single-silanol-terminated (101) surface of α-cristobalite SiO2 with a hydroxyl density of 4.9 nm⁻², etch step (*O)SiF3 + CH3F(g) → *OCH3 + SiF4(g) (CH3F breaking the last Si-O back bond; once the site has reacted with 2 HF), 1.63 nm² surface cell
functional: r²SCAN+rVV10
remark: the saddle covers only a later part of the step; charges from the smooth valence density
AIM atomic charge of the reacting Si at the TS geometry: 3.32 e
AIM atomic charge of the reacting O at the TS geometry: -1.49 e
AIM atomic charge of the reacting C at the TS geometry: 0.01 e
AIM atomic charge of the reacting F at the TS geometry: -0.78 e